Relaxed structures from a DFT study of W on Si's site at the Si core of the Lomer edge dislocation in SiC (F-43m)

They can include metastable forms and reference structures, such as a clean host or a free molecule. Learned potentials proposed many of the starting structures, and made any amorphous part.

The defect in the dipole's cell (C280Si279W, charge +2), relaxed in r2SCAN:
560
Lattice="15.3561 -15.482 -1.5404 15.3562 15.482 1.5401 0 0 12.3218" pbc="T T T"
Si 15.306 -13.823 0.002
C 13.916 -12.652 0
C 16.971 -12.726 0
Si 15.747 -9.396 0.001
Si 18.831 -9.434 0.005
Si 12.737 -9.319 0.001
Si 9.729 -9.209 0
C 14.277 -8.265 0
C 17.316 -8.307 -0.002
C 20.433 -8.348 0.001
C 8.187 -8.195 0
C 11.27 -8.206 0
Si 6.648 -5.169 0.002
Si 9.726 -5.165 0.001
Si 12.736 -5.074 0
Si 15.734 -4.99 0
Si 18.822 -4.945 0
Si 21.965 -4.874 0.001
Si 25.117 -4.877 0.001
C 8.183 -4.174 0.001
C 5.174 -4.064 0.003
C 11.195 -4.057 0
C 14.165 -3.908 0
C 17.216 -3.861 0
C 20.339 -3.79 0
C 26.743 -3.792 0
C 23.542 -3.692 0
Si 7.046 -1.069 -0.005
Si 9.352 -1.039 -0.002
Si 4.104 -0.736 0.008
Si 12.218 -0.687 0.001
Si 1.092 -0.604 0.003
Si 15.261 -0.587 0.001
Si 18.36 -0.516 0
Si 28.717 -0.522 0.001
Si 21.552 -0.364 0
Si 25.53 -0.366 0
C 15.066 -14.908 1.54
Si 14.071 -11.564 1.541
Si 17.12 -11.63 1.542
C 18.761 -10.56 1.54
C 15.665 -10.49 1.54
C 12.677 -10.374 1.541
Si 8.188 -7.186 1.541
Si 11.272 -7.187 1.541
Si 14.287 -7.196 1.54
Si 17.326 -7.19 1.541
Si 20.434 -7.194 1.542
Si 23.543 -7.197 1.542
C 6.64 -6.176 1.542
C 9.732 -6.174 1.541
C 12.777 -6.118 1.54
C 15.789 -6.084 1.54
C 18.867 -6.073 1.54
C 21.988 -6.032 1.541
Si 8.19 -3.175 1.539
Si 5.244 -3.029 1.543
Si 11.127 -3.018 1.54
Si 14.047 -2.826 1.541
Si 17.1 -2.759 1.541
Si 20.257 -2.664 1.541
Si 26.823 -2.668 1.541
Si 23.54 -2.535 1.541
C 6.762 -2.041 1.541
C 9.602 -2.043 1.537
C 3.917 -1.775 1.55
C 12.447 -1.761 1.541
C 15.467 -1.672 1.541
C 18.561 -1.612 1.54
C 28.522 -1.615 1.541
C 21.772 -1.48 1.54
C 25.312 -1.481 1.541
Si 10.164 1.434 1.545
Si 3.039 1.595 1.547
Si 13.339 1.596 1.542
Si 16.424 1.66 1.541
Si 19.442 1.757 1.541
Si 27.645 1.757 1.541
Si 22.255 2.086 1.54
Si 24.832 2.085 1.54
C 8.175 2.42 1.542
C 4.788 2.657 1.54
C 11.598 2.659 1.541
C 14.766 2.758 1.54
C 17.817 2.83 1.54
C 20.702 3.048 1.54
C 26.387 3.048 1.54
C 23.544 3.323 1.54
Si 6.625 5.968 1.55
Si 9.757 5.959 1.547
Si 12.905 6.042 1.542
Si 15.985 6.083 1.541
Si 18.994 6.16 1.541
Si 22.003 6.272 1.541
C 8.189 7.117 1.542
C 11.299 7.131 1.542
C 14.417 7.177 1.541
C 17.454 7.217 1.541
C 20.461 7.274 1.541
Si 18.99 10.399 1.543
Si 12.902 10.53 1.541
Si 15.988 10.482 1.542
C 14.509 11.616 1.541
C 17.558 11.565 1.543
Si 6.267 1.483 1.589
Si 15.309 -13.821 3.081
C 13.916 -12.653 3.081
C 16.97 -12.725 3.081
Si 15.746 -9.396 3.081
Si 18.827 -9.434 3.081
Si 12.736 -9.319 3.081
Si 9.729 -9.209 3.081
C 14.276 -8.264 3.081
C 17.314 -8.305 3.081
C 20.431 -8.348 3.081
C 8.187 -8.195 3.081
C 11.269 -8.206 3.081
Si 6.649 -5.165 3.081
Si 9.726 -5.161 3.08
Si 12.736 -5.073 3.08
Si 15.734 -4.99 3.081
Si 18.821 -4.945 3.081
Si 21.965 -4.873 3.081
Si 25.118 -4.876 3.081
C 8.184 -4.17 3.079
C 5.178 -4.059 3.082
C 11.195 -4.056 3.08
C 14.165 -3.908 3.081
C 17.216 -3.861 3.081
C 20.339 -3.79 3.081
C 26.745 -3.792 3.081
C 23.542 -3.691 3.081
Si 7.047 -1.037 3.086
Si 9.345 -1.039 3.082
Si 4.17 -0.681 3.083
Si 12.209 -0.681 3.082
Si 1.115 -0.589 3.082
Si 15.258 -0.585 3.081
Si 18.359 -0.516 3.081
Si 28.725 -0.519 3.081
Si 21.552 -0.364 3.081
Si 25.533 -0.365 3.081
C 5.906 0.381 3.08
C 10.481 0.378 3.081
C 2.801 0.514 3.08
C 13.58 0.514 3.081
C 16.667 0.575 3.081
C 19.763 0.672 3.081
C 27.325 0.672 3.081
C 22.726 1.069 3.081
C 24.362 1.068 3.081
Si 8.188 3.597 3.09
Si 4.909 3.777 3.091
Si 11.472 3.765 3.083
Si 14.611 3.85 3.081
Si 17.66 3.916 3.081
Si 20.61 4.099 3.081
Si 26.477 4.099 3.081
Si 23.544 4.286 3.081
C 6.596 4.792 3.082
C 9.777 4.785 3.081
C 12.971 4.922 3.081
C 16.067 4.992 3.081
C 19.054 5.108 3.081
C 22.014 5.269 3.081
C 25.074 5.27 3.081
Si 11.294 8.282 3.082
Si 14.403 8.286 3.082
Si 17.442 8.281 3.082
Si 20.458 8.291 3.082
C 9.741 9.449 3.081
C 12.861 9.405 3.082
C 15.94 9.395 3.082
C 18.952 9.361 3.083
Si 17.671 12.641 3.086
Si 14.621 12.714 3.082
C 16.258 13.803 3.084
C 15.066 -14.908 4.621
Si 14.071 -11.564 4.62
Si 17.12 -11.63 4.619
C 18.761 -10.56 4.621
C 15.665 -10.49 4.621
C 12.677 -10.374 4.621
Si 8.188 -7.185 4.621
Si 11.271 -7.186 4.621
Si 14.287 -7.196 4.621
Si 17.326 -7.19 4.621
Si 20.434 -7.194 4.619
Si 23.544 -7.197 4.619
C 6.641 -6.175 4.621
C 9.731 -6.172 4.621
C 12.777 -6.117 4.621
C 15.788 -6.084 4.621
C 18.867 -6.073 4.621
C 21.988 -6.032 4.621
Si 8.189 -3.173 4.621
Si 5.25 -3.019 4.621
Si 11.128 -3.018 4.621
Si 14.047 -2.825 4.621
Si 17.1 -2.759 4.621
Si 20.258 -2.664 4.621
Si 26.825 -2.667 4.621
Si 23.541 -2.535 4.621
C 6.769 -2.044 4.621
C 9.606 -2.048 4.621
C 3.931 -1.759 4.621
C 12.448 -1.76 4.621
C 15.467 -1.672 4.621
C 18.561 -1.612 4.621
C 28.526 -1.614 4.621
C 21.773 -1.48 4.621
C 25.314 -1.481 4.621
Si 10.153 1.436 4.621
Si 6.25 1.454 4.621
Si 3.045 1.599 4.621
Si 13.335 1.597 4.621
Si 16.422 1.661 4.621
Si 19.441 1.757 4.621
Si 27.646 1.757 4.621
Si 22.255 2.085 4.621
Si 24.832 2.085 4.621
C 8.18 2.415 4.621
C 4.785 2.657 4.621
C 11.597 2.657 4.621
C 14.764 2.757 4.621
C 17.817 2.829 4.621
C 20.702 3.048 4.621
C 26.387 3.048 4.621
C 23.544 3.322 4.621
Si 6.622 5.962 4.621
Si 9.753 5.954 4.621
Si 12.903 6.04 4.621
Si 15.984 6.083 4.621
Si 18.994 6.16 4.621
Si 22.003 6.272 4.621
C 8.187 7.116 4.621
C 11.297 7.129 4.621
C 14.416 7.175 4.621
C 17.454 7.216 4.621
C 20.461 7.274 4.621
Si 18.994 10.404 4.622
Si 12.905 10.531 4.622
Si 15.992 10.485 4.623
C 14.512 11.618 4.622
C 17.563 11.569 4.625
Si 15.306 -13.823 6.159
C 13.916 -12.652 6.161
C 16.971 -12.726 6.162
Si 15.747 -9.396 6.161
Si 18.831 -9.434 6.156
Si 12.736 -9.319 6.161
Si 9.729 -9.209 6.161
C 14.277 -8.265 6.161
C 17.316 -8.307 6.163
C 20.433 -8.348 6.161
C 8.188 -8.195 6.161
C 11.27 -8.206 6.161
Si 6.649 -5.165 6.161
Si 9.726 -5.161 6.162
Si 12.736 -5.073 6.162
Si 15.734 -4.99 6.161
Si 18.822 -4.945 6.161
Si 21.966 -4.874 6.16
Si 25.118 -4.876 6.16
C 8.184 -4.17 6.163
C 5.178 -4.059 6.16
C 11.195 -4.056 6.162
C 14.165 -3.908 6.161
C 17.216 -3.861 6.161
C 20.34 -3.79 6.161
C 26.745 -3.792 6.161
C 23.542 -3.692 6.161
Si 7.047 -1.037 6.156
Si 9.345 -1.039 6.16
Si 4.17 -0.681 6.159
Si 12.209 -0.681 6.16
Si 1.115 -0.589 6.16
Si 15.258 -0.585 6.161
Si 18.359 -0.516 6.161
Si 28.725 -0.519 6.161
Si 21.552 -0.364 6.161
Si 25.533 -0.365 6.161
C 5.906 0.381 6.162
C 10.481 0.378 6.16
C 2.801 0.514 6.162
C 13.58 0.514 6.161
C 16.667 0.575 6.161
C 19.763 0.672 6.161
C 27.325 0.672 6.161
C 22.726 1.069 6.161
C 24.362 1.068 6.161
Si 8.188 3.597 6.152
Si 4.909 3.777 6.151
Si 11.472 3.765 6.159
Si 14.611 3.85 6.161
Si 17.66 3.916 6.161
Si 20.61 4.098 6.161
Si 26.477 4.099 6.161
Si 23.544 4.286 6.161
C 6.596 4.792 6.16
C 9.777 4.785 6.161
C 12.971 4.922 6.161
C 16.067 4.992 6.161
C 19.054 5.107 6.161
C 22.014 5.269 6.161
C 25.074 5.27 6.161
Si 11.294 8.282 6.16
Si 14.403 8.286 6.161
Si 17.443 8.282 6.161
Si 20.459 8.292 6.161
C 9.742 9.449 6.161
C 12.862 9.405 6.161
C 15.941 9.395 6.161
C 18.954 9.362 6.161
Si 14.627 12.718 6.161
Si 17.684 12.654 6.161
C 16.265 13.809 6.161
C 15.059 -14.909 7.701
Si 14.071 -11.564 7.7
Si 17.12 -11.633 7.698
C 18.768 -10.565 7.706
C 15.668 -10.491 7.702
C 12.678 -10.374 7.701
Si 8.188 -7.186 7.701
Si 11.272 -7.187 7.701
Si 14.288 -7.196 7.701
Si 17.327 -7.19 7.702
Si 20.436 -7.193 7.7
Si 23.544 -7.197 7.7
C 6.64 -6.176 7.7
C 9.733 -6.174 7.701
C 12.777 -6.118 7.702
C 15.789 -6.084 7.702
C 18.868 -6.074 7.701
C 21.988 -6.033 7.701
Si 8.19 -3.175 7.703
Si 5.244 -3.029 7.699
Si 11.127 -3.018 7.702
Si 14.047 -2.826 7.701
Si 17.101 -2.759 7.701
Si 20.258 -2.664 7.701
Si 26.823 -2.668 7.701
Si 23.54 -2.535 7.701
C 6.763 -2.041 7.7
C 9.602 -2.043 7.704
C 3.917 -1.775 7.692
C 12.447 -1.761 7.7
C 15.467 -1.672 7.701
C 18.561 -1.612 7.701
C 28.522 -1.615 7.701
C 21.773 -1.48 7.701
C 25.312 -1.481 7.701
Si 10.164 1.434 7.696
Si 6.267 1.483 7.653
Si 3.039 1.595 7.695
Si 13.339 1.596 7.7
Si 16.424 1.66 7.701
Si 19.442 1.757 7.701
Si 27.645 1.757 7.701
Si 22.255 2.086 7.701
Si 24.832 2.085 7.701
C 8.175 2.42 7.7
C 4.788 2.657 7.702
C 11.598 2.659 7.701
C 14.766 2.758 7.701
C 17.817 2.829 7.701
C 20.702 3.048 7.701
C 26.387 3.048 7.701
C 23.544 3.322 7.701
Si 6.625 5.968 7.692
Si 9.757 5.959 7.694
Si 12.905 6.041 7.699
Si 15.985 6.083 7.701
Si 18.995 6.16 7.701
Si 22.003 6.272 7.701
C 8.189 7.117 7.7
C 11.299 7.131 7.7
C 14.417 7.176 7.701
C 17.455 7.216 7.701
C 20.461 7.274 7.701
Si 18.994 10.404 7.7
Si 12.904 10.531 7.7
Si 15.992 10.485 7.699
C 14.512 11.617 7.7
C 17.563 11.569 7.698
Si 15.294 -13.829 9.242
C 13.913 -12.651 9.242
C 16.965 -12.725 9.241
Si 15.748 -9.396 9.241
Si 18.833 -9.432 9.241
Si 12.737 -9.319 9.242
Si 9.729 -9.209 9.242
C 14.278 -8.265 9.242
C 17.317 -8.307 9.241
C 20.434 -8.348 9.241
C 8.188 -8.195 9.241
C 11.27 -8.206 9.241
Si 6.648 -5.169 9.24
Si 9.726 -5.164 9.241
Si 12.736 -5.073 9.242
Si 15.735 -4.99 9.241
Si 18.822 -4.945 9.241
Si 21.965 -4.874 9.241
Si 25.117 -4.877 9.241
C 8.183 -4.174 9.241
C 5.174 -4.064 9.239
C 11.195 -4.057 9.242
C 14.165 -3.908 9.241
C 17.216 -3.861 9.241
C 20.34 -3.79 9.241
C 26.743 -3.793 9.241
C 23.542 -3.692 9.241
Si 7.046 -1.069 9.247
Si 9.352 -1.039 9.244
Si 4.105 -0.736 9.234
Si 12.218 -0.687 9.24
Si 1.092 -0.604 9.239
Si 15.261 -0.587 9.241
Si 18.36 -0.516 9.241
Si 28.717 -0.522 9.241
Si 21.552 -0.364 9.241
Si 25.53 -0.366 9.241
C 5.84 0.357 9.225
C 10.482 0.381 9.242
C 2.786 0.504 9.237
C 13.582 0.514 9.241
C 16.669 0.575 9.242
C 19.764 0.672 9.242
C 27.322 0.672 9.241
C 22.725 1.069 9.242
C 24.361 1.068 9.242
Si 8.209 3.621 9.219
Si 4.929 3.8 9.201
Si 11.482 3.767 9.237
Si 14.615 3.85 9.241
Si 17.661 3.917 9.241
Si 20.61 4.099 9.241
Si 26.478 4.1 9.241
Si 23.544 4.287 9.241
C 6.605 4.799 9.239
C 9.787 4.794 9.237
C 12.974 4.924 9.241
C 16.069 4.993 9.241
C 19.055 5.108 9.241
C 22.014 5.269 9.241
C 25.075 5.27 9.241
Si 11.294 8.281 9.24
Si 14.403 8.286 9.241
Si 17.442 8.281 9.24
Si 20.458 8.291 9.241
C 9.742 9.448 9.241
C 12.861 9.405 9.241
C 15.94 9.395 9.24
C 18.952 9.361 9.24
Si 17.671 12.641 9.236
Si 14.621 12.714 9.24
C 16.258 13.803 9.239
C 15.059 -14.909 10.782
Si 14.071 -11.564 10.783
Si 17.12 -11.633 10.785
C 18.768 -10.565 10.777
C 15.668 -10.491 10.781
C 12.678 -10.374 10.782
Si 8.188 -7.187 10.782
Si 11.272 -7.188 10.782
Si 14.288 -7.196 10.782
Si 17.327 -7.19 10.781
Si 20.435 -7.193 10.783
Si 23.544 -7.197 10.783
C 6.64 -6.176 10.782
C 9.732 -6.174 10.782
C 12.777 -6.118 10.782
C 15.789 -6.084 10.781
C 18.868 -6.074 10.782
C 21.988 -6.033 10.782
Si 8.189 -3.185 10.782
Si 5.238 -3.042 10.782
Si 11.127 -3.021 10.782
Si 14.048 -2.827 10.782
Si 17.101 -2.76 10.782
Si 20.258 -2.664 10.782
Si 26.821 -2.669 10.782
Si 23.539 -2.535 10.782
C 6.755 -2.059 10.782
C 9.598 -2.046 10.782
C 3.909 -1.783 10.782
C 12.446 -1.762 10.782
C 15.467 -1.672 10.782
C 18.561 -1.612 10.782
C 28.52 -1.616 10.782
C 21.772 -1.48 10.782
C 25.311 -1.481 10.782
W 6.347 1.44 10.782
Si 10.219 1.433 10.782
Si 2.98 1.551 10.782
Si 13.351 1.594 10.782
Si 16.427 1.66 10.782
Si 19.443 1.757 10.782
Si 27.642 1.756 10.782
Si 22.255 2.086 10.782
Si 24.831 2.085 10.782
C 8.237 2.452 10.782
C 4.787 2.642 10.782
C 11.62 2.666 10.782
C 14.772 2.759 10.782
C 17.819 2.83 10.782
C 20.702 3.049 10.782
C 26.386 3.049 10.782
C 23.544 3.323 10.782
Si 6.626 5.97 10.782
Si 9.757 5.96 10.782
Si 12.906 6.041 10.782
Si 15.985 6.083 10.782
Si 18.994 6.16 10.782
Si 22.003 6.272 10.782
C 8.189 7.116 10.782
C 11.299 7.13 10.782
C 14.417 7.176 10.782
C 17.455 7.217 10.781
C 20.461 7.274 10.782
Si 18.99 10.399 10.78
Si 12.902 10.53 10.781
Si 15.988 10.482 10.78
C 14.509 11.616 10.781
C 17.558 11.565 10.779
C 5.841 0.357 12.339
C 10.482 0.381 12.322
C 2.786 0.504 12.327
C 13.582 0.514 12.322
C 16.669 0.575 12.322
C 19.764 0.672 12.322
C 27.322 0.672 12.322
C 22.725 1.069 12.322
C 24.361 1.068 12.322
Si 8.209 3.621 12.345
Si 11.482 3.768 12.327
Si 14.615 3.85 12.323
Si 17.661 3.917 12.322
Si 20.61 4.099 12.322
Si 26.477 4.1 12.322
Si 23.544 4.287 12.322
C 6.605 4.799 12.325
C 9.787 4.794 12.327
C 12.974 4.924 12.323
C 16.069 4.993 12.322
C 19.055 5.108 12.322
C 22.014 5.27 12.322
C 25.075 5.27 12.322
Si 11.294 8.281 12.323
Si 14.402 8.285 12.322
Si 17.441 8.281 12.322
Si 20.458 8.29 12.322
C 9.741 9.448 12.322
C 12.861 9.405 12.322
C 15.939 9.395 12.322
C 18.951 9.361 12.322
Si 17.662 12.632 12.322
Si 14.616 12.711 12.322
C 16.254 13.8 12.322
Si 4.929 3.8 12.363
